First-principles data

| crystal | space group | system | functional | remark | magnetization M [μB per atom] |
|---|---|---|---|---|---|
| TiVAl2 | - | (100)-oriented slab, thickness ≈ 8 Å, indexed as {110} in the underlying tetragonal cell, Tl substituted for the outermost Al | PBEsol | doubtful | 0.04 |
| RuIrCo4 | Amm2 | (0 1 0) surface plane, 6.5 Å thick film | HSE06 | doubtful: the cells may be in different spin or electronic states, so their differences needn't come from the stated change | 1.62 |
| Pt5Ni | Cmmm | - | PBEsol | - | 0.23 |
| FeSbTe | P2_1/c | (0 0 1) surface plane, 5.9 Å thick film | LDA | - | 0.41 |
| Ti2Co | - | (001)-oriented slab, ≈10-Å-thick layer, film plane {100} in the underlying cubic frame, outermost Ti exchanged for V | PBEsol | doubtful | 0.84 |
| MnSnSe4 | P-1 | - | LDA | - | 0.48 |
| EuH2 | Pnma | - | PBEsol | - | 2.33 |
| UCoGe | Pnma | (0 1 0) surface plane, 8.7 Å thick film | rVV10 | - | 0.40 |
| W2Fe3P | P6_3/mmc | (10-10) surface plane, 12.3 Å thick film | HSE06 | - | 1.34 |
| Pd3Ni2 | C2/c | (1 1 0) surface plane, 8.2 Å thick film | HSE06 | - | 0.58 |
| YFeCrSi2 | I-4m2 | - | TASK | - | 0.81 |
| Ta5Mn4Fe | P4/mmm | (1 1 0) surface plane, 6.4 Å thick film | PBEsol | - | 0.29 |
| Mo3Co | Pm-3n | - | AM05+SOC | - | 0.32 |
| Mg2Eu | P63/mmc | (10-10) surface, 16.2 Å film | HSE06 | - | 2.53 |
| URuSn | P-62m | - | LDA | - | 0.41 |
| Pt3Ni2Au | P4/mmm | (1 1 0) surface plane, 3.9 Å thick film | PBEsol+SOC | - | 0.37 |
| SrMnGe | P4/nmm | - | EV93 | - | 0.75 |
| hcp Ni | P6_3/mmc | (10-11) surface plane, 3.7 Å thick film | TASK | - | 0.82 |
| NbMoHf2O8 | C222 | - | LAK | - | 0.25 |
| NbVCrCo | I4/mmm | - | BEEF-vdW | - | 0.27 |
| SrCrMn2F8 | Cmmm | (0 1 0) surface plane, 11.1 Å thick film | HISS | not the ground state | 1.17 |
| Cr5Fe3 | Cmmm | (0 1 0) surface plane, 9.9 Å thick film | r²SCAN+rVV10 | doubtful | 1.08 |
| VAu8 | I4/mmm | (1 1 0) surface plane, 12.3 Å thick film | PBEsol | not the ground state | 0.31 |
| Co3Pt2Al | P4/mmm | (1 0 1) surface plane, 10.4 Å thick film | r2SCAN | - | 1.00 |